First-principles data

- reaction Ru(C6H6)(tmm)* → Ru(cyclo[CCHCHCHCHCH])(tmm)* + H* on Ru(0001) precovered with 10.1 H per nm², 1.59 nm² cell, tmm: trimethylenemethane: r²SCAN+rVV10//rev-vdW-DF2 (remark: the same calculation in rev-vdW-DF2 missed its lab check on clean surfaces' barriers; the barrier may be too high, as the path starts above the reactants' lowest state; the search may have missed a lower arrangement of the layer; any barrier to entering the layer is left out) transition-state energy relative to the gas-phase reactant -1.07 eV